Simulation summary

Calculations on HCN* dissociation into CH* and N* on the N-terminated ε-TaN(10-11) surface with rev-vdW-DF2 (remark: the barrier may be too low, as DFT didn't follow the whole path) yield a C–N distance in the transition state, breaking bond of 2.31 Å, a magnitude of the imaginary vibrational wavenumber at the saddle point, slab kept rigid of 266 1/cm, a net QTAIM charge on the adsorbate in the transition state of -2.02 e and a ZPE difference between transition state and initial state of -0.07 eV.
With r2SCAN with a full core hole, we obtain for an O atom (of a hydroxyl; neighbours Ga at 1.88 Å (which has 4 O), Zn at 2.10 Å (5 O), Zn at 2.23 Å (5 O); H at 0.973 Å; 0.97 Å from the defect) at interstitial H (charge +1; as a hydroxyl; nearest metals Ga at 2.4 Å, Zn at 2.5 Å, Zn at 2.7 Å, Zn at 2.8 Å and Ga at 2.9 Å) in a-InGaZnO4 (remark: such values missed their lab check; a learned potential made the glass; includes a lasting rearrangement of the glass) a defect-induced shift of the same atom's O K-edge onset of 2.37 eV and an O K-edge XAS centroid shift vs. the same atom in the defect-free structure of 0.65 eV.
With DFT-HSE06, we obtain for Zr on Ge's site in rutile GeO2 (space group P42/mnm) (in its lowest form at each charge) (remark: not checked against measurements) a P_min (q = 0), lowest principal value of the elastic dipole tensor P_ij (P > 0 for expansion) of 11.2 eV, a middle principal value of the elastic dipole tensor P_ij at q = 0 (positive = expands the crystal) of 19.2 eV and a P_1 in the 0 charge state (elastic dipole principal values ordered P_1 ≥ P_2 ≥ P_3, positive for dilatation of the crystal) of 23.1 eV.
Calculations on the gas-phase reaction InMe2(vinyl) → InHMe2 + C2H2 with PBE0-D3(BJ) yield a magnitude of the imaginary frequency at the transition state of 849 1/cm, a d(C-H) of the breaking bond in the transition state of 1.813 Å, a d(In-C) of the breaking bond in the transition state of 2.409 Å and an interatomic distance between indium and hydrogen in the transition state, for the bond that forms of 1.845 Å.
Calculations on a parallel bilayer of PtSe2 on SnS2 midway between AbC AbC and AbC BcA stacking (sites lettered from the bottom, anions in capitals, strained to a common lattice) with rev-vdW-DF2 (remark: not checked against measurements; sensitive to the choice of valence shells) yield a bilayer energy minus that of the AbC AbC stacking sequence of 24.42 meV per unit cell and a perpendicular distance between facing atomic planes of neighbouring layers of 3.019 Å.
Calculations on gaseous Pb(OH)3 (name: trihydroxolead) with ωB97M-V//ωB97X-D3(BJ) yield an energy of the relaxed cation relative to the cation at the neutral geometry of -0.99 eV and a ΔE_relax (anion, neutral geometry → anion geometry) of -0.69 eV.
Calculations on the aqueous cleavage of the Si-O bond of Si(OH)3-OSi(OH)3 (a cluster model of SiO2) by water (helped by NH4⁺) (microsolvated by 3 extra waters, 1 mol/L etchant, associative route) with LC-ωPBE-D3(BJ)/SMD//B3LYP-D4 (remark: this method missed its lab check; in ωB97M-V/SMD it lies below a neighboring minimum, so is no barrier from that side) yield a Gibbs energy of activation Δ‡G for TS1 measured from the isolated reactants (formation of the Si-O bond, 25 °C) of 60.8 kJ/mol and a G_rel of the 2nd TS (H transfer, 25 °C, reference: reactants at infinite separation) of 71.2 kJ/mol.
Calculations on gaseous SiH2(OtBu) (name: (tert-butoxo)dihydridosilicon) with ωB97M-V without VV10//ωB97X-D3(BJ) (remark: not checked against measurements) yield an orientationally averaged static electronic polarizability of 12.8 Å³.
With r2SCAN+rVV10, we obtain for a free-standing (001) film of 8 cation layers cut from monoclinic (P21/c) HfO2 (in-plane lattice relaxed, with areas as cut, bare) (remark: this method missed its lab check) an interlayer relaxation between cation layers 1 and 2 relative to the bulk (numbered from the surface, averaged over both faces) of 0.9 %, an interlayer relaxation between cation layers 2 and 3 relative to the bulk (numbered from the surface, averaged over both faces) of 3.3 %, an interlayer relaxation between cation layers 3 and 4 relative to the bulk (numbered from the surface, averaged over both faces) of 1.1 % and an interlayer relaxation between cation layers 4 and 5 relative to the bulk (numbered from the surface, averaged over both faces) of 2.7 %.
Calculations on Be-alloyed rock-salt MgO containing 1 Be in place of Mg per 16 formula units (film of Cm symmetry, (111) orientation, epitaxially clamped to TiN) with r2SCAN+rVV10 (remark: not checked against measurements) yield an effective coordination number (ECN) of beryllium of 3, a max. Be displacement from ideal site of 0.65 Å and a max. O displacement from ideal site of 0.15 Å.
With optB88-vdW//rev-vdW-DF2, we obtain for CH3C(C)C(CH3)O on Ru(0001) (remark: the same calculation in rev-vdW-DF2 missed its lab check) a formation energy referenced to gas-phase CH4, H2O and H2 of 3.42 eV.
With transition-state theory on PBE0-D3(BJ), we obtain for the gas-phase reaction PH2(NEt2) → PH3 + EtN=CHMe (remark: not checked against measurements) a log10(k∞/s⁻¹) at 200 °C of -20.3, a log10(k∞/s⁻¹) at 300 °C of -14.3 and a log10(k∞/s⁻¹) at 400 °C of -10.2.
With harmonic transition-state theory on RPBE//rev-vdW-DF2, we obtain for the reaction NO* → N* + O* on Sc/Si-terminated ScSi(010) (axes c < a < b) (remark: the program warned about an electronic state) a log10 of the reverse rate constant in s⁻¹ at 300 °C, per site at unit coverages of -7.7.
With harmonic transition-state theory on optB88-vdW//rev-vdW-DF2, we obtain for the bond scission of adsorbed PH3 that gives PH2* and H* on rhodium (211) (remark: the same calculation in rev-vdW-DF2 missed its lab check on barriers; the saddle is mainly another motion than the bond's breaking) a lg(k_fwd/s⁻¹) at 200 °C of 10.4, a lg(k_fwd/s⁻¹) at 300 °C of 10.7, a lg(k_fwd/s⁻¹) at 400 °C of 11.0, a log10 of the reverse rate constant in s⁻¹ at 300 °C, per site at unit coverages of 3.1 and a log10 of the reaction probability per incident gas molecule at 300 °C of 0.0.
With r2SCAN ΔSCF on r2SCAN+rVV10 geometries, we obtain for a surface Ir atom (bonded to 9 Ir, and to Si of the adsorbate; 1.2 Å below the adsorbate-free surface's top heavy atom) beside reacted Si2Cl6 (split into Cl2Si (on Ir and O), Cl3OSi (with O from the slab, on Ir) and Cl (on Ir)) on (111) surface of iridium with 25% of its fcc hollows occupied by oxygen in a 2×2 superstructure (coverage 0.98 × 10¹⁴ cm⁻²) (remark: its lab check passed, but had no case like this; other products may be lower) an Ir 4f7/2 binding energy (referenced to the Fermi level, calibrated to one measured line) of 60.62 eV, an iridium 4f7/2 core-electron binding energy shift (ΔCEBE) from the same level in the substrate of -0.19 eV, an initial-state contribution to the substrate-referenced iridium 4f7/2 binding-energy shift of -0.42 eV and an Ir 4f7/2 core-level shift from the substrate line (final-state part only) of 0.23 eV.
Calculations on a cubic-derived (Fm-3m) ZrO2 (110) film with 3 layers of metal ions and vacuum on both sides (uncovered surfaces, symmetry kept fixed) with one-shot HSE06 on r2SCAN+rVV10 orbitals and geometries (remark: not checked against measurements; keeps its phase only while its symmetry is held) yield a surface energy γ (mean of both faces) of 1.75 J m⁻² and an energy with respect to the bulk monoclinic (P21/c) phase of 1502.7 meV per cation.